rev-vdW-DF2 run on pristine Ru(0001), ordered monolayer of the carboxylic acid C7H6O2 (R-COOH → RCOO* + ½ H2, R = phenyl), 3.97 molecules/nm², 2 per cell finished: mean number of adsorbate–substrate bonds = 2 per molecule, average O–Ru bond length (molecule–surface) = 2.08 Å
rev-vdW-DF2 run on pristine Cu(100), ordered monolayer of the carboxylic acid C3H6O2 (R-COOH → RCOO* + ½ H2, R = ethyl), 3.94 molecules/nm², 1 per cell finished: mean number of adsorbate–substrate bonds = 3 per molecule, average O–Cu bond length (molecule–surface) = 2.08 Å